r2SCAN+D3(BJ) gives ordered In0.5Ga0.5S0.75Se0.25 [P3m1, #156] (under 3 GPa pressure) a V/N of 22.9 Å³ per atom.

HSE06 predicts that La2MnCoSi6 [Amm2] has a V/N of 16.8 Å³ per atom.